DFT results

[r2SCAN+D3(BJ)] ScAlCl₆ (R3), neutral Cl-on-Al antisite defect, simulation box of 32 atoms: mean outward shift of the defect site's first shell of neighbours = 0.261 Å, largest shift of a host atom = 0.489 Å